Simulation summary

* monoclinic Ca2CrF6 (calcium chromium fluoride) in P21/c, monoclinic: r2SCAN+U shifted to the HSE06 gap photon energy at which the direct absorption coefficient reaches 1 μm⁻¹ 5.86 eV, calculated absorption threshold measured from the band-gap energy 1.87 eV, photon energy at which the direct absorption coefficient reaches 10 μm⁻¹ 9.35 eV, direct absorption coefficient at 589 nm 0.00 per μm, maximum theoretical PV efficiency for a 0.5-micrometer-thick absorber (direct absorption only) 0.0 %